Simulation summary

compound; symmetry; system; functional; remark; result
ordered Hg₀.₂₅Zn₀.₇₅Se₀.₅Te₀.₅; P3m1, no. 156; -; PBEsol+U; -; mean atomic volume 26.2 Å3/atom
LiPbTiH₆; P4/nmm, no. 129; -; rSCAN; doubtful: it includes the strain energy of another functional's geometry; E_f 0.07 eV per atom
ordered Al₂.₅In₀.₅N₂As; Cm, no. 8; ε_[001] = -2.4%, uniaxial; PBEsol; -; "longest In bond length in the first coordination shell 2.175 Å; average strain perpendicular to the loading direction 0.949 %"
Cs₂SnBrI₅; I4mm, no. 107; ε_biax = +1.2% in the (001) plane; PBE+D3; -; "strain energy Es 0.759 meV per atom; mean in-plane stress (negative in compression) 0.205 GPa"